MoInO4(010) surface (Cmmm), 10.2 Å thin film by DFT-r2SCAN → specific surface energy 0.83 J/m^2
LaInOSe2(100) surface (P4/nmm), 4.1 Å thin film by PBEsol+D3(BJ) → specific surface energy 0.76 J/m^2
ordered Mg0.5Zn0.5O(010) surface (Pmc21), 11.2 Å thin film by DFT-r2SCAN → specific surface energy 1.44 J/m^2
TiVGe(001) surface (I4/mmm), 13.8 Å thin film by DFT-r2SCAN → specific surface energy 1.72 J/m^2
YHf5N6(010) surface (C2/m), 4.8 Å thin film by DFT-HSE06 (remark: doubtful: it includes the strain energy of another functional's geometry) → specific surface energy 3.39 J/m^2
MoAs2(010) surface (C2/m), 6.6 Å thin film by DFT-PBEsol → specific surface energy 1.63 J/m^2
CaYS2(110) surface (P4/mmm), 8.3 Å thin film by DFT-r2SCAN → specific surface energy 0.59 J/m^2
CaCu4Zn2(101) surface (I4/mmm), 3.9 Å thin film by DFT-r2SCAN → specific surface energy 1.39 J/m^2
IrP2 (P21/c), (010) surface, 11.6 Å film by PET-OMAD-S (machine-learned potential) → specific surface energy 1.92 J/m^2
CdZn2SSe2(100) surface (I-4m2), 10.0 Å thin film by Stillinger-Weber (force field) → specific surface energy 0.92 J/m^2
Mg2TaN3(010) surface (C2/m), 13.9 Å thin film by optPBE-vdW → specific surface energy 3.15 J/m^2
V5Cr4(110) surface (I4/mmm), 6.1 Å thin film by DFT-r2SCAN → specific surface energy 3.10 J/m^2